Relaxed structures from a DFT study of ZnO (P63mc); wurtzite structure, in compression along [2-1-10]

They can include metastable forms, forms that only their symmetry keeps from distorting, and reference structures, such as a clean host or a free molecule. Many lattices were held, and may come from another functional.

The crystal (ZnO), relaxed in r2SCAN with its compressive strain held at 0.8% and its other strains free:
{"group": "Cmc2_1", "cell": {"a": 3.214, "b": 5.633, "c": 5.228}, "sites": [["O", "4a", 0, 0.1653, 0.8779], ["Zn", "4a", 0, 0.1661, 0.4991]]}

The crystal (ZnO), relaxed in r2SCAN with its compressive strain held at 2% and its other strains free:
{"group": "Cmc2_1", "cell": {"a": 3.175, "b": 5.663, "c": 5.245}, "sites": [["O", "4a", 0, 0.1634, 0.877], ["Zn", "4a", 0, 0.1651, 0.5]]}

The crystal (ZnO), relaxed in r2SCAN with its compressive strain held at 4% and its other strains free:
{"group": "Cmc2_1", "cell": {"a": 3.11, "b": 5.711, "c": 5.272}, "sites": [["O", "4a", 0, 0.3393, 0.3756], ["Zn", "4a", 0, 0.3368, 0.0014]]}

The crystal (ZnO), relaxed in r2SCAN with its compressive strain held at 6% and its other strains free:
{"group": "Cmc2_1", "cell": {"a": 3.046, "b": 5.758, "c": 5.296}, "sites": [["O", "4a", 0, 0.158, 0.8744], ["Zn", "4a", 0, 0.1614, 0.5026]]}

The crystal (ZnO), relaxed in r2SCAN with its compressive strain held at 8% and its other strains free:
{"group": "Cmc2_1", "cell": {"a": 2.981, "b": 5.804, "c": 5.318}, "sites": [["O", "4a", 0, 0.3442, 0.3732], ["Zn", "4a", 0, 0.3407, 0.0038]]}

The crystal (ZnO), relaxed in r2SCAN with its compressive strain held at 10% and its other strains free:
{"group": "Cmc2_1", "cell": {"a": 2.916, "b": 5.848, "c": 5.337}, "sites": [["O", "4a", 0, 0.3466, 0.3721], ["Zn", "4a", 0, 0.3424, 0.0049]]}

The crystal (ZnO), relaxed in r2SCAN with its compressive strain held at 12% and its other strains free:
{"group": "Cmc2_1", "cell": {"a": 2.851, "b": 5.888, "c": 5.358}, "sites": [["O", "4a", 0, 0.1516, 0.871], ["Zn", "4a", 0, 0.1554, 0.506]]}

The crystal (ZnO), relaxed in r2SCAN with its compressive strain held at 14% and its other strains free:
{"group": "Cmc2_1", "cell": {"a": 2.786, "b": 5.925, "c": 5.379}, "sites": [["O", "4a", 0, 0.149, 0.8699], ["Zn", "4a", 0, 0.1545, 0.5071]]}

The crystal (ZnO), relaxed in r2SCAN with its compressive strain held at 16% and its other strains free:
{"group": "Cmc2_1", "cell": {"a": 2.722, "b": 5.957, "c": 5.4}, "sites": [["O", "4a", 0, 0.3532, 0.3687], ["Zn", "4a", 0, 0.3465, 0.0083]]}

The crystal (ZnO), relaxed in r2SCAN with its compressive strain held at 18% and its other strains free:
{"group": "Cmc2_1", "cell": {"a": 2.657, "b": 5.997, "c": 5.412}, "sites": [["O", "4a", 0, 0.1459, 0.8679], ["Zn", "4a", 0, 0.1507, 0.5091]]}

The crystal (ZnO), relaxed in r2SCAN with its compressive strain held at 20% and its other strains free:
{"group": "Cmc2_1", "cell": {"a": 2.592, "b": 6.037, "c": 5.423}, "sites": [["O", "4a", 0, 0.355, 0.3674], ["Zn", "4a", 0, 0.3519, 0.0096]]}

The crystal (ZnO), relaxed in r2SCAN with its compressive strain held at 22% and its other strains free:
{"group": "Cmc2_1", "cell": {"a": 2.527, "b": 6.068, "c": 5.441}, "sites": [["O", "4a", 0, 0.3579, 0.3662], ["Zn", "4a", 0, 0.3523, 0.0108]]}

The crystal (ZnO), relaxed in r2SCAN with its compressive strain held at 24% and its other strains free:
{"group": "Cmc2_1", "cell": {"a": 2.462, "b": 6.096, "c": 5.459}, "sites": [["O", "4a", 0, 0.3585, 0.3653], ["Zn", "4a", 0, 0.3542, 0.0117]]}

The crystal (ZnO), relaxed in r2SCAN with its compressive strain held at 26% and its other strains free:
{"group": "Cmc2_1", "cell": {"a": 2.398, "b": 6.127, "c": 5.476}, "sites": [["O", "4a", 0, 0.1403, 0.8645], ["Zn", "4a", 0, 0.1442, 0.5125]]}

The crystal (ZnO), relaxed in r2SCAN with its compressive strain held at 28% and its other strains free:
{"group": "Cmc2_1", "cell": {"a": 2.333, "b": 6.157, "c": 5.491}, "sites": [["O", "4a", 0, 0.3604, 0.3639], ["Zn", "4a", 0, 0.3575, 0.0131]]}

The crystal (ZnO), relaxed in r2SCAN with its compressive strain held at 30% and its other strains free:
{"group": "Cmc2_1", "cell": {"a": 2.268, "b": 6.196, "c": 5.507}, "sites": [["O", "4a", 0, 0.3615, 0.3632], ["Zn", "4a", 0, 0.3595, 0.0138]]}

The crystal (ZnO), relaxed in PBEsol with its compressive strain held at 0.8% and its other strains free:
{"group": "Cmc2_1", "cell": {"a": 3.205, "b": 5.618, "c": 5.228}, "sites": [["O", "4a", 0, 0.3347, 0.3774], ["Zn", "4a", 0, 0.334, 0.9996]]}

The crystal (ZnO), relaxed in PBEsol with its compressive strain held at 2% and its other strains free:
{"group": "Cmc2_1", "cell": {"a": 3.167, "b": 5.648, "c": 5.244}, "sites": [["O", "4a", 0, 0.3367, 0.3766], ["Zn", "4a", 0, 0.3349, 0.0004]]}

The crystal (ZnO), relaxed in PBEsol with its compressive strain held at 4% and its other strains free:
{"group": "Cmc2_1", "cell": {"a": 3.102, "b": 5.697, "c": 5.271}, "sites": [["O", "4a", 0, 0.1604, 0.8752], ["Zn", "4a", 0, 0.1633, 0.5018]]}

The crystal (ZnO), relaxed in PBEsol with its compressive strain held at 6% and its other strains free:
{"group": "Cmc2_1", "cell": {"a": 3.037, "b": 5.745, "c": 5.294}, "sites": [["O", "4a", 0, 0.3422, 0.374], ["Zn", "4a", 0, 0.3386, 0.003]]}

The crystal (ZnO), relaxed in PBEsol with its compressive strain held at 8% and its other strains free:
{"group": "Cmc2_1", "cell": {"a": 2.973, "b": 5.79, "c": 5.316}, "sites": [["O", "4a", 0, 0.3448, 0.3728], ["Zn", "4a", 0, 0.3404, 0.0042]]}

The crystal (ZnO), relaxed in PBEsol with its compressive strain held at 10% and its other strains free:
{"group": "Cmc2_1", "cell": {"a": 2.908, "b": 5.834, "c": 5.339}, "sites": [["O", "4a", 0, 0.1527, 0.8716], ["Zn", "4a", 0, 0.158, 0.5054]]}

The crystal (ZnO), relaxed in PBEsol with its compressive strain held at 12% and its other strains free:
{"group": "Cmc2_1", "cell": {"a": 2.843, "b": 5.874, "c": 5.358}, "sites": [["O", "4a", 0, 0.3492, 0.3705], ["Zn", "4a", 0, 0.344, 0.0065]]}

The crystal (ZnO), relaxed in PBEsol with its compressive strain held at 14% and its other strains free:
{"group": "Cmc2_1", "cell": {"a": 2.779, "b": 5.918, "c": 5.379}, "sites": [["O", "4a", 0, 0.1491, 0.8694], ["Zn", "4a", 0, 0.1538, 0.5076]]}

The crystal (ZnO), relaxed in PBEsol with its compressive strain held at 16% and its other strains free:
{"group": "Cmc2_1", "cell": {"a": 2.714, "b": 5.956, "c": 5.397}, "sites": [["O", "4a", 0, 0.1472, 0.8684], ["Zn", "4a", 0, 0.1521, 0.5086]]}

The crystal (ZnO), relaxed in PBEsol with its compressive strain held at 18% and its other strains free:
{"group": "Cmc2_1", "cell": {"a": 2.65, "b": 5.992, "c": 5.415}, "sites": [["O", "4a", 0, 0.3546, 0.3675], ["Zn", "4a", 0, 0.3495, 0.0095]]}

The crystal (ZnO), relaxed in PBEsol with its compressive strain held at 20% and its other strains free:
{"group": "Cmc2_1", "cell": {"a": 2.585, "b": 6.026, "c": 5.431}, "sites": [["O", "4a", 0, 0.144, 0.8666], ["Zn", "4a", 0, 0.1488, 0.5104]]}

The crystal (ZnO), relaxed in PBEsol with its compressive strain held at 22% and its other strains free:
{"group": "Cmc2_1", "cell": {"a": 2.52, "b": 6.062, "c": 5.445}, "sites": [["O", "4a", 0, 0.1425, 0.8658], ["Zn", "4a", 0, 0.147, 0.5112]]}

The crystal (ZnO), relaxed in PBEsol with its compressive strain held at 24% and its other strains free:
{"group": "Cmc2_1", "cell": {"a": 2.456, "b": 6.095, "c": 5.466}, "sites": [["O", "4a", 0, 0.3587, 0.365], ["Zn", "4a", 0, 0.3544, 0.012]]}

The crystal (ZnO), relaxed in PBEsol with its compressive strain held at 26% and its other strains free:
{"group": "Cmc2_1", "cell": {"a": 2.391, "b": 6.131, "c": 5.477}, "sites": [["O", "4a", 0, 0.1396, 0.864], ["Zn", "4a", 0, 0.1436, 0.513]]}

The crystal (ZnO), relaxed in PBEsol with its compressive strain held at 28% and its other strains free:
{"group": "Cmc2_1", "cell": {"a": 2.326, "b": 6.164, "c": 5.504}, "sites": [["O", "4a", 0, 0.3614, 0.3633], ["Zn", "4a", 0, 0.3574, 0.0137]]}

The crystal (ZnO), relaxed in PBEsol with its compressive strain held at 30% and its other strains free:
{"group": "Cmc2_1", "cell": {"a": 2.262, "b": 6.203, "c": 5.528}, "sites": [["O", "4a", 0, 0.3625, 0.3626], ["Zn", "4a", 0, 0.3588, 0.0144]]}

The crystal (ZnO), relaxed in RPBE with its compressive strain held at 0.8% and its other strains free:
{"group": "Cmc2_1", "cell": {"a": 3.293, "b": 5.77, "c": 5.367}, "sites": [["O", "4a", 0, 0.1654, 0.8776], ["Zn", "4a", 0, 0.1662, 0.4994]]}

The crystal (ZnO), relaxed in RPBE with its compressive strain held at 2% and its other strains free:
{"group": "Cmc2_1", "cell": {"a": 3.253, "b": 5.798, "c": 5.382}, "sites": [["O", "4a", 0, 0.1636, 0.8769], ["Zn", "4a", 0, 0.1653, 0.5001]]}

The crystal (ZnO), relaxed in RPBE with its compressive strain held at 4% and its other strains free:
{"group": "Cmc2_1", "cell": {"a": 3.187, "b": 5.845, "c": 5.406}, "sites": [["O", "4a", 0, 0.1608, 0.8757], ["Zn", "4a", 0, 0.1638, 0.5013]]}

The crystal (ZnO), relaxed in RPBE with its compressive strain held at 6% and its other strains free:
{"group": "Cmc2_1", "cell": {"a": 3.121, "b": 5.892, "c": 5.428}, "sites": [["O", "4a", 0, 0.1583, 0.8745], ["Zn", "4a", 0, 0.1618, 0.5025]]}

The crystal (ZnO), relaxed in RPBE with its compressive strain held at 8% and its other strains free:
{"group": "Cmc2_1", "cell": {"a": 3.054, "b": 5.932, "c": 5.451}, "sites": [["O", "4a", 0, 0.1557, 0.8733], ["Zn", "4a", 0, 0.1605, 0.5037]]}

The crystal (ZnO), relaxed in RPBE with its compressive strain held at 10% and its other strains free:
{"group": "Cmc2_1", "cell": {"a": 2.988, "b": 5.975, "c": 5.473}, "sites": [["O", "4a", 0, 0.1533, 0.8721], ["Zn", "4a", 0, 0.1588, 0.5049]]}

The crystal (ZnO), relaxed in RPBE with its compressive strain held at 12% and its other strains free:
{"group": "Cmc2_1", "cell": {"a": 2.921, "b": 6.017, "c": 5.493}, "sites": [["O", "4a", 0, 0.1511, 0.871], ["Zn", "4a", 0, 0.1571, 0.506]]}

The crystal (ZnO), relaxed in RPBE with its compressive strain held at 14% and its other strains free:
{"group": "Cmc2_1", "cell": {"a": 2.855, "b": 6.056, "c": 5.51}, "sites": [["O", "4a", 0, 0.1491, 0.87], ["Zn", "4a", 0, 0.1555, 0.507]]}

The crystal (ZnO), relaxed in RPBE with its compressive strain held at 16% and its other strains free:
{"group": "Cmc2_1", "cell": {"a": 2.789, "b": 6.09, "c": 5.526}, "sites": [["O", "4a", 0, 0.1472, 0.8689], ["Zn", "4a", 0, 0.1537, 0.5081]]}

The crystal (ZnO), relaxed in RPBE with its compressive strain held at 18% and its other strains free:
{"group": "Cmc2_1", "cell": {"a": 2.722, "b": 6.127, "c": 5.542}, "sites": [["O", "4a", 0, 0.1456, 0.868], ["Zn", "4a", 0, 0.1517, 0.509]]}

The crystal (ZnO), relaxed in RPBE with its compressive strain held at 20% and its other strains free:
{"group": "Cmc2_1", "cell": {"a": 2.656, "b": 6.164, "c": 5.56}, "sites": [["O", "4a", 0, 0.1441, 0.8671], ["Zn", "4a", 0, 0.1499, 0.5099]]}

The crystal (ZnO), relaxed in RPBE with its compressive strain held at 22% and its other strains free:
{"group": "Cmc2_1", "cell": {"a": 2.589, "b": 6.194, "c": 5.575}, "sites": [["O", "4a", 0, 0.1425, 0.8662], ["Zn", "4a", 0, 0.1486, 0.5108]]}

The crystal (ZnO), relaxed in RPBE with its compressive strain held at 24% and its other strains free:
{"group": "Cmc2_1", "cell": {"a": 2.523, "b": 6.228, "c": 5.591}, "sites": [["O", "4a", 0, 0.1408, 0.8653], ["Zn", "4a", 0, 0.1474, 0.5117]]}

The crystal (ZnO), relaxed in RPBE with its compressive strain held at 26% and its other strains free:
{"group": "Cmc2_1", "cell": {"a": 2.457, "b": 6.262, "c": 5.608}, "sites": [["O", "4a", 0, 0.1395, 0.8645], ["Zn", "4a", 0, 0.1459, 0.5125]]}

The crystal (ZnO), relaxed in RPBE with its compressive strain held at 28% and its other strains free:
{"group": "Cmc2_1", "cell": {"a": 2.39, "b": 6.297, "c": 5.628}, "sites": [["O", "4a", 0, 0.1383, 0.8638], ["Zn", "4a", 0, 0.1443, 0.5132]]}

The crystal (ZnO), relaxed in RPBE with its compressive strain held at 30% and its other strains free:
{"group": "Cmc2_1", "cell": {"a": 2.324, "b": 6.332, "c": 5.65}, "sites": [["O", "4a", 0, 0.1374, 0.863], ["Zn", "4a", 0, 0.1425, 0.514]]}
